tetragonal GaMg4Ba5 (P4/mmm) by HSEsol+SOC (remark: doubtful) => electronic DOS in a window of about ±0.2 eV centered on the Fermi energy 0.647 states/eV per atom
monoclinic Ni2CoSe4 (C2/m), (010) surface, 5.4 Å film by PBEsol => electronic DOS in a window of about ±0.2 eV centered on the Fermi energy 0.417 states/eV per atom
β-zirconium monosilicide (Cmcm) by BLYP => electronic DOS in a window of about ±0.2 eV centered on the Fermi energy 0.275 states/eV per atom, average vF 4.749 10⁵ m/s
monoclinic Au2Pd6Pt (C2/m), (100) surface, 4.2 Å film by PBEsol => electronic DOS in a window of about ±0.2 eV centered on the Fermi energy 2.192 states/eV per atom
Sc5Ru4In (P4/mmm), (110) surface, 4.5 Å film by PBEsol (remark: doubtful) => electronic DOS in a window of about ±0.2 eV centered on the Fermi energy 0.808 states/eV per atom
monoclinic NiNb2Ge2 (C2/m), (001) surface, 8.2 Å film by HSE06 => electronic DOS in a window of about ±0.2 eV centered on the Fermi energy 0.342 states/eV per atom
trigonal Hf3ScC2S2 (P3m1), (11-20) surface, 8.4 Å film by HSE06 => electronic DOS in a window of about ±0.2 eV centered on the Fermi energy 0.308 states/eV per atom
tetragonal Al5NiPt2Ru2 (P4/mmm), (110) surface, 4.3 Å film by PBEsol (remark: doubtful) => electronic DOS in a window of about ±0.2 eV centered on the Fermi energy 0.835 states/eV per atom
Mn3Ru2CoAs3 (Amm2) by r2SCAN+rVV10 => electronic DOS in a window of about ±0.2 eV centered on the Fermi energy 0.419 states/eV per atom, spin polarisation of the electronic states near the Fermi level -34.58 %, highest spin magnetic moment among all atomic sites 3.898 Bohr magnetons
CoFe3Mn, film with its surfaces parallel to the (010) planes, about 8 Å thick (on the ordered crystal's own axes), with Ni for the outermost Mn by r²SCAN => electronic DOS in a window of about ±0.2 eV centered on the Fermi energy 0.700 states/eV per atom, spin polarisation of the electronic states near the Fermi level -60.95 %, highest spin magnetic moment among all atomic sites 3.341 Bohr magnetons
PtLaAs, film with its surfaces parallel to the (110) planes, about 7 Å thick (on the ordered crystal's own axes) by PBEsol => electronic DOS in a window of about ±0.2 eV centered on the Fermi energy 0.414 states/eV per atom
rhombohedral AlZn4 (R-3m), (0001) surface, 10.9 Å film by HSE06 => electronic DOS in a window of about ±0.2 eV centered on the Fermi energy 0.237 states/eV per atom
tetragonal AgPdSc2 (P4/mmm) by HSE06 => electronic DOS in a window of about ±0.2 eV centered on the Fermi energy 0.540 states/eV per atom, average vF 6.862 10⁵ m/s
NiI3 (R-3) by r2SCAN+D3(BJ) (remark: doubtful: the cells may differ in a second way, such as a distortion that only some of them made, so their differences needn't come from the stated change) => electronic DOS in a window of about ±0.2 eV centered on the Fermi energy 0.855 states/eV per atom
hexagonal CoTi5 (P6_3/mmc), (10-10) surface, 9.4 Å film by PBEsol => electronic DOS in a window of about ±0.2 eV centered on the Fermi energy 1.173 states/eV per atom
tetragonal Al2Pt3Nb (P4/mmm) by r²SCAN => electronic DOS in a window of about ±0.2 eV centered on the Fermi energy 0.470 states/eV per atom
hexagonal SnPd2Sc (P6_3/mmc), (10-10) surface, 11.6 Å film by HSE06 (remark: doubtful) => electronic DOS in a window of about ±0.2 eV centered on the Fermi energy 0.379 states/eV per atom
Te (Pm-3m) by r2SCAN+SOC => electronic DOS in a window of about ±0.2 eV centered on the Fermi energy 0.549 states/eV per atom, average vF 14.76 10⁵ m/s
Mn2Al (I4/mmm), (101) surface, 10.5 Å film by HSE06 (remark: doubtful) => electronic DOS in a window of about ±0.2 eV centered on the Fermi energy 0.432 states/eV per atom
rhombohedral Ti2ZrHfN4 (R-3m), (11-20) surface, 6.2 Å film by HSE06 => electronic DOS in a window of about ±0.2 eV centered on the Fermi energy 0.408 states/eV per atom
tetragonal Al2Co3Mo (P4/mmm) by PBEsol => electronic DOS in a window of about ±0.2 eV centered on the Fermi energy 0.491 states/eV per atom, polycrystalline shear modulus in the Voigt-Reuss-Hill approximation 136.3 GPa, modulus of elasticity (Hill average) 339.6 GPa, C11 397.6 GPa, C12 119.8 GPa, C13 159.7 GPa
hexagonal Pd2RhY3Mg3 (P-62m), (10-10) surface, 12.6 Å film by r²SCAN => electronic DOS in a window of about ±0.2 eV centered on the Fermi energy 0.687 states/eV per atom
tetragonal AlAu3Pd4 (I4/mmm) by r2SCAN+D3(BJ) => electronic DOS in a window of about ±0.2 eV centered on the Fermi energy 0.191 states/eV per atom
RhRu, film with its surfaces parallel to the (10-11) planes, about 9 Å thick ({20-21} on the underlying hexagonal axes), with Ni for the outermost Rh by HSE06 => electronic DOS in a window of about ±0.2 eV centered on the Fermi energy 0.792 states/eV per atom